Task: estimate the r²SCAN+rVV10 result for orthorhombic TlBr$_2$ [Pnna, #52] (remark: without LO-TO splitting).
Answer: highest phonon wavenumber at q = 0 (without LO–TO splitting) 201 cm-1

Q: What does DFT (r2SCAN) give for cubic AgInCr$_4$Se$_8$ [F$\bar{4}$3m, #216] (remark: without LO-TO splitting)?
A: The highest phonon wavenumber at q = 0 (without LO–TO splitting) is 290 cm-1.